With r2SCAN, we obtain for LaRhNiGa2 (I-4m2) (on the lattice of SrRhNiGa2) a DOS within ~0.2 eV of E_F of 0.640 states/eV per atom, an orientationally averaged unscreened plasma frequency of 4.255 eV, an in-plane Drude plasma frequency of 3.421 eV, an intraband plasma energy for polarisation parallel to the c axis of 5.559 eV, a directionally averaged resistivity–mean free path product of 13.32 10⁻¹⁶ Ω m² and a basal-plane ρλ of 18.39 10⁻¹⁶ Ω m².
With r2SCAN+rVV10, we obtain for BaSrNb2O6 (Fm-3m) (at 7.5 GPa) a DOS within ~0.2 eV of E_F of 0.228 states/eV per atom.
With r2SCAN+rVV10, we obtain for S₃TeZr₂ (P3m1, #156) (+0.5% biaxial strain in the (0001) plane) a DOS within ~0.2 eV of E_F of 0.205 states/eV per atom, an E_strained − E_unstrained of 0.451 meV per atom and a mean in-plane stress (negative in compression) of 0.674 GPa.
With BLYP, we obtain for MoRu₆Ti (P4/mmm, #123) a DOS within ~0.2 eV of E_F of 1.153 states/eV per atom.
Calculations on CoNiIn2 (P4/mmm) with HSE06 (remark: doubtful: the cell isn't fully relaxed) yield a DOS within ~0.2 eV of E_F of 0.279 states/eV per atom, a spin polarization near E_F of -23.11 % and a maximum spin magnetic moment on a single atom of 1.867 Bohr magnetons.
With HSE06, we obtain for Ga₃Pd₂ (P-3m1, #164) (on the lattice of Pd2Al3) a DOS within ~0.2 eV of E_F of 0.220 states/eV per atom.
Calculations on fluorite-type cobalt disilicide (Fm-3m, #225) (-3% uniaxial strain along [111], other dimensions held) with LAK yield a DOS within ~0.2 eV of E_F of 0.319 states/eV per atom, an average electron speed at the Fermi level of 7.803 10⁵ m/s, an E_strained − E_unstrained of 12.45 meV per atom and a uniaxial stress (tension positive) of -10.48 GPa.
With HSE12s, we obtain for Pt3Ag2Cu (P-3m1) (+2% uniaxial strain along [11-20]) a DOS within ~0.2 eV of E_F of 0.310 states/eV per atom, an E_strained − E_unstrained of 3.881 meV per atom and a uniaxial stress (tension positive) of 4.155 GPa.
Calculations on Pt₂VW (Cmmm, #65) with WC yield a DOS within ~0.2 eV of E_F of 0.841 states/eV per atom and an average electron speed at the Fermi level of 3.733 10⁵ m/s.
With vdW-DF-cx, we obtain for InMg₂Ru (P6₃/mmc, #194) a DOS within ~0.2 eV of E_F of 0.544 states/eV per atom.
With r2SCAN+SOC, we obtain for C₂InSnV₄ (P-6m2, #187) a DOS within ~0.2 eV of E_F of 0.726 states/eV per atom.
With BEEF-vdW, we obtain for CHfNZr (Pmn2₁, #31) (on the lattice of HfMoCN) a DOS within ~0.2 eV of E_F of 0.253 states/eV per atom.
With HSE06, we obtain for NbTa₃W₂ (Cmm2, #35) a DOS within ~0.2 eV of E_F of 0.785 states/eV per atom.
Calculations on LaOsSc (P4/nmm, #129) with r2SCAN yield a DOS within ~0.2 eV of E_F of 0.659 states/eV per atom, an orientationally averaged unscreened plasma frequency of 3.070 eV, an intraband plasma energy for polarisation parallel to the c axis of 3.432 eV and an out-of-plane (c-axis) ρλ product of 20.15 10⁻¹⁶ Ω m².
Calculations on CGeSi₆ (P3m1, #156) (+1.5% biaxial strain in the (0001) plane, other dimensions held) with HSE06 yield a DOS within ~0.2 eV of E_F of 0.030 states/eV per atom, an E_strained − E_unstrained of 6.119 meV per atom and a mean in-plane stress (negative in compression) of 3.547 GPa.
With SCAN, we obtain for SSc₂ (P-3m1, #164) (+3.6% uniaxial strain along [1-100], other dimensions held) a DOS within ~0.2 eV of E_F of 1.046 states/eV per atom and an average electron speed at the Fermi level of 2.406 10⁵ m/s.